DFT results

r2SCAN with HSE06 band edges run on tetragonal BaO₂ [I4/mmm, #139], O-site Cl (Cl_O) finished: (+/0) charge transition level above the VBM = 1.71 eV, (+/0) charge transition level below the CBM = 2.11 eV, (0/−) charge transition level above the VBM = 1.91 eV, (0/−) charge transition level below the CBM = 1.91 eV
DFT-r2SCAN run on In4Sn3O12 [P1], (-321) surface, ending in In2Sn2O6 over In2SnO5 and, on the other side, ending in O over In2SnO5 finished: mean surface energy γ = 1.45 J/m², directionally averaged mean tensile surface stress f = 1.8 N/m
r2SCAN+rVV10 with HSE06 band edges run on rhombohedral ordered Ga₀.₈Al₀.₂Sb [R3m, #160], Ga on the Al site (Ga_Al), in the growth that favours it most finished: formation energy in the 0 charge state with the Fermi level at the valence band maximum = -0.02 eV
r2SCAN with HSE06 band edges run on orthorhombic CuScHfSe₄ [Imma, #74], Sc-site Zr (Zr_Sc), in the growth that favours it most (remark: further charges may be stable) finished: formation energy in the +1 charge state with the Fermi level at the valence band maximum = -0.29 eV, formation energy in the 0 charge state with the Fermi level at the valence band maximum = 0.29 eV